Computed values

| Formula | System | Functional | Strain energy per atom [meV per atom] | Uniaxial stress (+ tensile, − compressive) [GPa] |
|---|---|---|---|---|
| chalcopyrite-type ZnSnSb2 | -1% uniaxial strain along [110] | r²SCAN | 0.757 | -0.761 |